crystal & symmetry & theory & net magnetic moment μ [Bohr magnetons per atom] & experiment \\
\hline
C14 Cr2Ti & P6_3/mmc & HSEsol & 0.06 & - \\
cubic V4GaS8 & - & rev-vdW-DF2 & 0.06 & saturation moment per atom 0.062 μB \\
CrSi & P213 & optB86b-vdW & 0.00 & - \\
Fe4O5 & Cmcm & HSEsol & 0.51 & - \\